First-principles data

## CoGa (110) (Pm-3m)/La2O3 (110) (Ia-3)
r2SCAN+rVV10 results
remark: this method failed a lab check: work of separation
ideal work of separation (W_sep): 1.08 J m-2

## PbS (100) (Fm-3m)/Ag3AsS3 (11-20) (R3c)
r2SCAN+rVV10 results
ideal work of separation (W_sep): 0.543 J m-2
d_min (film–substrate): 2.48 Å
interface dipole: -0.943 eV